| Crystal | Space group | Case | measured | Method | Result |
|---|---|---|---|---|---|
| Pb4SeTe3 | C2/m, monoclinic | - | - | PET-OMAD-S (machine-learned potential) | mean atomic volume 32.1 Å3/atom |
| stishovite (silica) | - | at 5 GPa | SiO2 (stishovite, P42/mnm) at ambient pressure: bulk modulus = 288 GPa (isothermal, static compression) | PET-OMat-S (machine-learned potential) | K0 290 GPa |
| ScInN2 | R-3m, rhombohedral | +3% uniaxial strain along [1-100] | - | DFT-PBEsol | mean atomic volume 12.2 Å3/atom |
| alpha-cobalt | P63/mmc, hexagonal | +1.2% biaxial strain in the (0001) plane | unstrained Co (P63/mmc): saturation moment per atom = 1.72 μB (from saturation magnetisation) | DFT-PBEsol | magnetization M 1.59 μ_B/atom |